Within rSCAN, TiFePtNi (space group P4mm, no. 99) is found to have an average DOS within approximately ±0.2 eV of the Fermi level of 0.760 states/eV per atom, a Fermi-surface average of v_F of 3.278 10⁵ m/s, a spin polarization P close to the Fermi level of -65.71 % and a maximum spin magnetic moment on a single atom of 2.979 μB.
Within LAK, Ti5Pd (space group P4/mmm, no. 123) (+1.6% uniaxial deformation along [001], cell otherwise fixed) is found to have an average DOS within approximately ±0.2 eV of the Fermi level of 1.031 states/eV per atom.
MnNF (space group Pmn21) (at 8 GPa) was studied in DFT-LDA, where its average DOS within approximately ±0.2 eV of the Fermi level equals 0.482 states/eV per atom and its maximum spin magnetic moment on a single atom equals 1.733 μB.
Within DFT (PBEsol), La4Co2ZnCd2 (space group Pm, no. 6) (under biaxial strain of +3% in the (001) plane, other dimensions fixed) is found to have an average DOS within approximately ±0.2 eV of the Fermi level of 0.856 states/eV per atom, an E(ε) − E(0) of 13.87 meV/atom and an avg. in-plane stress (+ = tension) of 3.082 GPa.
NbPt2S4Te2 (space group C2/m, no. 12) was studied in r2SCAN+D3(BJ), where its average DOS within approximately ±0.2 eV of the Fermi level equals 0.537 states/eV per atom.
MoCr4Al (space group F-43m, no. 216) (uniaxially strained by +0.75% along [110]) was studied in SCAN, where its average DOS within approximately ±0.2 eV of the Fermi level equals 0.542 states/eV per atom.
Pb2Si3C2Ge3 (space group R3m, no. 160) was studied in r2SCAN meta-GGA, where its average DOS within approximately ±0.2 eV of the Fermi level equals 0.187 states/eV per atom.
Within HSE06 hybrid DFT, Cu2Ni3Sn2 (space group Cm, no. 8) (shear strain of +4.5% between the [100] and [010] directions) is found to have an average DOS within approximately ±0.2 eV of the Fermi level of 0.440 states/eV per atom, an E(ε) − E(0) of 1.772 meV/atom and a shear stress of 0.876 GPa.
Mg3YTe4 (space group Cmmm, no. 65) was studied in optPBE-vdW, where its average DOS within approximately ±0.2 eV of the Fermi level equals 0.407 states/eV per atom.
NpRh2Ge2 (space group I4/mmm, no. 139) was studied in DFT-LDA, where its average DOS within approximately ±0.2 eV of the Fermi level equals 2.205 states/eV per atom, its spin polarization P close to the Fermi level equals 78.14 % and its maximum spin magnetic moment on a single atom equals 3.518 μB.
Within r2SCAN+D3(BJ), WSnS4 (space group Cm, no. 8) is found to have an average DOS within approximately ±0.2 eV of the Fermi level of 0.254 states/eV per atom.
Within HSE06 hybrid DFT, NbO-type MoN is found to have an average DOS within approximately ±0.2 eV of the Fermi level of 0.272 states/eV per atom.
ordered Y2Si2.5Ge0.5 (space group C2/m, no. 12) (uniaxially strained by +1% along [001]) was studied in AM05, where its average DOS within approximately ±0.2 eV of the Fermi level equals 0.291 states/eV per atom.
Within r2SCAN meta-GGA, Sb2O2Se (space group Immm, no. 71) is found to have an average DOS within approximately ±0.2 eV of the Fermi level of 0.044 states/eV per atom.
Within HSE06 hybrid DFT, Ti4SnSiC2 (space group P-6m2) (+1% uniaxial strain along [11-20], other dimensions held) is found to have an average DOS within approximately ±0.2 eV of the Fermi level of 0.309 states/eV per atom, an E(ε) − E(0) of 1.388 meV/atom and a σ (uniaxial, tension positive) of 3.239 GPa.
Re3Ir (space group Pm-3m, no. 221) (under biaxial strain of +2% in the (001) plane, other dimensions fixed) was studied in MN12-L, where its average DOS within approximately ±0.2 eV of the Fermi level equals 0.739 states/eV per atom and its Fermi-surface average of v_F equals 5.456 10⁵ m/s.
Ba2PtNiS6 (space group Fm-3m, no. 225) (under 1 GPa) was studied in HSE06 hybrid DFT, where its average DOS within approximately ±0.2 eV of the Fermi level equals 0.656 states/eV per atom.
ZrCu3S4 (space group P-43m, no. 215) (at the lattice parameters of ZrAg3S4) was studied in DFT (PBEsol), where its average DOS within approximately ±0.2 eV of the Fermi level equals 1.103 states/eV per atom, its Hill shear modulus equals 6.39 GPa, its VRH-averaged elastic modulus E equals 15.97 GPa, its C11 equals 40.64 GPa, its C12 equals -4.30 GPa and its C44 equals 1.73 GPa.
Within HSE03, Zr2Ir2SnAl (space group P-6m2) is found to have an average DOS within approximately ±0.2 eV of the Fermi level of 0.473 states/eV per atom.
Within r2SCAN+SOC, Hf3Ti3GeSi2 (space group P-62m, no. 189) is found to have an average DOS within approximately ±0.2 eV of the Fermi level of 0.502 states/eV per atom.
Within DFT (PBEsol), TiCu2Ga5 (space group I4/mmm, no. 139) (biaxial ε_∥ = +1%, (001) plane) is found to have an average DOS within approximately ±0.2 eV of the Fermi level of 0.308 states/eV per atom, an E(ε) − E(0) of 1.026 meV/atom and an avg. in-plane stress (+ = tension) of 1.129 GPa.
PdAuSn2 (space group P-3m1) (at 2 GPa) was studied in OFR2, where its average DOS within approximately ±0.2 eV of the Fermi level equals 0.336 states/eV per atom and its Fermi-surface average of v_F equals 9.726 10⁵ m/s.
Ru7Ir (space group I4/mmm, no. 139) was studied in DFT (PBEsol), where its average DOS within approximately ±0.2 eV of the Fermi level equals 0.981 states/eV per atom.
PdSe (space group P63/mmc, no. 194) was studied in HSEsol, where its average DOS within approximately ±0.2 eV of the Fermi level equals 0.263 states/eV per atom and its Fermi-surface average of v_F equals 5.994 10⁵ m/s.